First-principles data

Formula	Space group	Case	Method	Result
Be5Sb2Te4	I41/amd	Li_Be defect	the study of a defect (r²SCAN+rVV10, against HSE06's band edges)	defect's formation energy in mid-gap, under the growth that favours it 0.19 eV
InNi2Nd2	P4/mbm	-	r²SCAN	density 8.04 g/cm³; energy above competing phases 25 meV/atom; states at Fermi level 0.64 per eV per atom